Ta₅VRhNi (space group Pmm2, no. 25)
functional: LAK
remark: doubtful: it includes the strain energy of another functional's geometry
ΔH_mix relative to V₆RhNi (Pm3̄) and Ta₆RhNi (Pm3̄): 25.66 meV/atom